First-principles data

r²SCAN gives tetragonal Sc2Rh4InAl (P4/mmm) a minimum rhodium–aluminum bond distance d_min of 2.68 Å, a minimum scandium–rhodium bond distance d_min of 2.68 Å and a minimum rhodium–indium bond distance d_min of 2.77 Å.

r²SCAN predicts that orthorhombic La12Co5In (Immm) has a lanthanum 5d density of states at the Fermi energy per eV per lanthanum atom of 0.58, a lanthanum 4f density of states at the Fermi energy per eV per lanthanum atom of 0.062, a cobalt 3d density of states at the Fermi energy per eV per cobalt atom of 0.37, an indium 5s density of states at the Fermi energy per eV per indium atom of 0.033 and an indium 5p density of states at the Fermi energy per eV per indium atom of 0.38.

r²SCAN predicts that monoclinic RbYbP4O12 (P2_1/c) has an energy above the hull (EAH) of 0.0 meV/atom, a cohesion energy of 5.39 eV atom⁻¹, a ρ of 4.03 g cm⁻³ and a DFT+SOC formation energy of -2.600 eV atom⁻¹.

r²SCAN predicts that Sc2CoSi (Amm2) has a minimum cobalt–silicon bond distance d_min of 2.42 Å, a minimum scandium–cobalt bond distance d_min of 2.74 Å and a minimum scandium–silicon bond distance d_min of 2.75 Å.

HSE gives KCd2MoF8 (P2/m) a calculated bandgap of 2.86 eV.

r2SCAN+U gives monoclinic Li3Fe3O8 (C2/m) a density of states effective mass for electrons of 1.1 mₑ, a conduction-band effective DOS at 300 K of 2.9e+19 per cm³, an energy difference from the first conduction band to the next with the same spin of 0.14 eV, an energy separation to the opposite-spin conduction band minimum of 0.54 eV, a hole effective mass m_p* of 1.9 mₑ and a m_h* (DOS) of 1.4 mₑ.

r2SCAN+U predicts that monoclinic ZnVMoO4 (C2/c) has a density of states effective mass for electrons of 3.6 mₑ, a conduction-band effective DOS at 300 K of 1.7e+20 per cm³, an energy difference from the first conduction band to the next with the same spin of 0.96 eV, a hole effective mass m_p* of 2.4 mₑ, a m_h* (DOS) of 2.5 mₑ and a VB effective density of states at 300 K of 9.7e+19 per cm³.

r2SCAN+rVV10 predicts that CsRbAu2O2 (Amm2) has an effective mass of electrons of 0.87 mₑ.

r2SCAN+rVV10 gives monoclinic RbPCl6 (C2/c) an energy above the hull (EAH) of 0.0 meV/atom, a cohesion energy of 2.73 eV atom⁻¹ and a ρ of 2.77 g cm⁻³.

r²SCAN predicts that rhombohedral BaIrCuZn (R3m) has an elastic stiffness constant C11 of 150 GPa, an elastic stiffness constant C12 of 74.8 GPa, an elastic stiffness constant C13 of 25.3 GPa, an elastic stiffness constant C33 of 105 GPa, an elastic stiffness constant C44 of 11.0 GPa and an elastic stiffness constant C14 of 0.4 GPa.

r2SCAN+U+rVV10 gives monoclinic Cs2VBr4F2 (C2/m) an average volume of cesium atoms by Bader partitioning of 36.9 Å³, an average volume of vanadium atoms by Bader partitioning of 8.3 Å³, an average volume of bromine atoms by Bader partitioning of 36.5 Å³ and an average volume of fluorine atoms by Bader partitioning of 17.0 Å³.

r²SCAN predicts that tetragonal Lu2MoO6 (I-42m) has a G-modulus of 48.4 GPa, a modulus of elasticity in tension of 130 GPa, a Poisson ratio (ν) of 0.35, a ρ of 7.42 g cm⁻³, a hydrostatic bulk modulus of 143 GPa and a Ranganathan–Ostoja-Starzewski anisotropy index of 1.0.